[DFT (r2SCAN)] AlRhTh in P6̄2m, (101̄0) surface plane, t_film = 12.3 Å: surface energy = 1.54 J/m2
[PBE+D3(BJ)] HfZrTiSe6 in P312, sheet, 1 layer: mean distance to the nearest neighbour = 2.603 Å, height between the outermost atoms = 3.162 Å, lattice constant a = 6.342 Å
[rVV10] tungsten digermanide in I4/mmm, (001) surface plane, t_film = 4.1 Å: calculated band gap = 0.00 eV
[HSE06@PBE] gallium(III) phosphide, (11-20) film, approximately 8 Å thick, with Sb on the outermost P sites: calculated smallest direct gap = 1.974 eV